* atomic H adsorbed on Al/Ni-terminated NiAl(110) precovered with 3.0 Me-amd per nm², 1.64 nm² cell, Me-amd: N,N'-dimethylacetamidinate: rev-vdW-DF2 minimum bond length from adsorbed-species hydrogen to surface nickel 1.66 Å
* InGaAs2, recoiling As atom, CuAu-ordered zinc blende structure, bonded to 2 Ga and 2 In, 144-atom cell at 0 K, kicked about 3° off [-1-1-1], 2° from pointing at a bonded neighbour, on a line that passes 0.1 Å from the In atom 2.6 Å ahead: r2SCAN molecular dynamics (remark: not checked against measurements) minimum recoil energy to leave any persistent lattice defect 11.4 eV, displacement threshold Td for generating any Frenkel pair 11.4 eV
* indium gallium oxide (amorphous, 1 In per 2 Ga), Ga atom (bonded to 4 O; 3.13 Å from the defect) at an O vacancy (charge 0; the missing O was bonded to 3 Ga; nearest metals Ga at 1.6 Å, Ga at 1.7 Å, Ga at 2.3 Å, Ga at 2.9 Å and Ga at 3.1 Å): r²SCAN (remark: not checked against measurements; a learned potential made the glass; with the core hole its sign may differ) initial-state gallium 1s core-electron binding energy minus its mean value in the film without defects 0.08 eV, Ga 1s binding energy shift without final-state effects, relative to the same atom in the absence of the defect -0.02 eV
* gas-phase protolysis MoH2(EtCp)2 + N2H4 → MoH2(NH2NH)(EtCp) + EtCpH, EtCpH: 1-ethylcyclopentadiene: ωB97X-D3(BJ) first reactant's reacting Mo–C bond length 2.22 Å, Mayer bond order of the first reactant's reacting molybdenum–carbon bond 2.37, first reactant's Hirshfeld charge on molybdenum 0.35 e, reacting H-N bond distance in reactant 2 1.02 Å, second-reactant Mayer bond order for the H–N bond that undergoes reaction 0.99
* Al3Sc [Pm-3m], free-standing 0.47 nm thick (111) film, 2 atomic layers, 300 K, current along [1-21]: RPBE on rescaled r2SCAN geometries (remark: not checked against measurements) conductivity relative to bulk at the same constant relaxation time 0.662
* an extra Ga atom in amorphous Y2O3, charge +1, Fermi level at mid-gap, mean over cells' lowest sites: HSE06 on r2SCAN geometries (remark: not checked against measurements; a learned potential made the glass; the glass settled further in some cells) E_sol (ref. free Ga atom) -2.68 eV
* Ge vacancy near the Si(001)/pseudomorphic Ge interface, 0.7 Å into the Ge from interface 1, at a site bonded to 2 Ge + 2 Si, Fermi level at the VBM of Ge, against Ge: r²SCAN (remark: one site in one model; not checked against measurements) formation energy of the defect with charge q = 0 2.54 eV, formation energy of the defect with charge q = -1 2.35 eV, formation energy of the defect with charge q = -2 2.37 eV
* antipolar orthorhombic (Pbca) ZrO₂ with Al on 12.5% of the cation sites and compensating vacancies on 3.12% of the O sites, the dopants filling adjacent cation planes in turn normal to the polar phase's b axis, unstrained Zr₂₈Al₄O₆₂ supercell: r2SCAN+rVV10 (remark: not checked against measurements) smallest pseudocubic lattice constant 4.972 Å, intermediate pseudo-cubic cell parameter 5.050 Å, longest pseudocubic axis 5.222 Å
* unfunctionalized (101̄0) face of ZnO in the wurtzite structure, surface Zn atom (bonded to 3 O, and to O of the adsorbate; level with the adsorbate-free surface's top heavy atom; one of 4 alike) beside the adsorbed product of the step Ti(OiPr)4 → Ti(OiPr)3* + OiPr*, surface coverage 0.75 nm⁻²: HSE06 ΔSCF on r2SCAN+rVV10 geometries (remark: its lab check passed, but had no case like this; the product may have lower forms) XPS chemical shift of Zn 2p3/2 from the substrate component 0.18 eV
* rutile germanium dioxide, Ir_Ge defect, charge +1, spin 1, about D2h symmetry, nucleus: O with 2 Ge at 1.89 to 1.95 Å and 1 Ir at 1.93 Å, 1.93 Å from the atom with the most spin, mean of 4 alike: r2SCAN on HSE06 geometries (remark: in a test radical the isotropic part was over 25% off the all-electron value) isotropic ¹⁷O HFCC -9.66 MHz, ¹⁷O dipolar hyperfine coupling T (A∥ = a_iso + 2T) -11.8 MHz
* encounter complex for gas-phase conversion of BHCl₂ and AlH₃ into BH₂Cl and AlH₂Cl by ligand exchange, spin multiplicity 1: r2SCAN-D4//ωB97X-D3(BJ) (remark: not checked against measurements) ΔH(298 K) relative to separated reactants -92.8 kJ/mol
* NH₂/NH-terminated β-Si₃N₄(101̄0) (4.5 NH₂/nm², 4.5 NH/nm²), etch step (*N)Si(OH)3 + H2O(g) → *NH + Si(OH)4(g) (H2O breaking the last Si-N back bond; once the site has reacted with 2 H2O; the site also has a dative bond to *NH2), computational cell spanning 1.32 nm² in the surface plane: r2SCAN+rVV10 E_HOMO − E_vac of the slab before reaction -5.02 eV, position of the slab's lowest empty level prior to reaction, with the vacuum level set to zero -0.95 eV, highest occupied energy level of the slab relative to vacuum after the reaction step and removal of any gaseous product -4.82 eV, lowest unoccupied eigenvalue of the reacted slab, referenced to the vacuum level, with no gas-phase products present -0.76 eV